First-principles data

HSE06 on r2SCAN geometries run on Ga-Zn-O in the amorphous phase (Ga:Zn at. ratio 1:2), O atom (bonded to 2 Ga and 1 Zn; 3.85 Å from the defect) at interstitial H (charge -1; as H on metal; nearest metals Zn at 1.6 Å, Zn at 1.7 Å, Zn at 2.0 Å, Zn at 2.7 Å and Zn at 3.4 Å) (remark: such values missed their lab check; a learned potential made the glass; usually not the lowest form at this charge) finished: quadrupole coupling C_Q of ¹⁷O = 5.97 MHz